formula	symmetry	method	density of states at the Fermi level [per eV per atom]
RhGe<sub>2</sub>	I4/mcm	r2SCAN	0.35